Simulation summary

## Sr4BiPI2 in P2/m
r²SCAN+rVV10 results
mean Bader basin volume (Sr): 21.5 Å³
mean Bader basin volume (Bi): 56.8 Å³
mean Bader basin volume (P): 46.0 Å³
mean Bader basin volume (I): 54.5 Å³